Calculated properties

compound; symmetry; case; functional; defect formation energy [eV]
CoAl4; I4/mmm, tetragonal; neutral Al_Co, 25-atom cell, Co-rich; PBEsol; 1.8